First-principles data

## SrAg4Ge2 (space group P2/m), neutral O at an interstitial site, calculated in a cell of 28 atoms
r2SCAN results
DOS within ~0.4 eV of E_F: 0.320 states/eV per atom

## (010)-oriented IrF4 surface (space group Fdd2), film thickness 16.7 Å
HSE06 results
average nearest-neighbor distance: 1.880 Å
geometric slab thickness excluding atomic radii: 18.40 Å
min. internuclear distance: 1.819 Å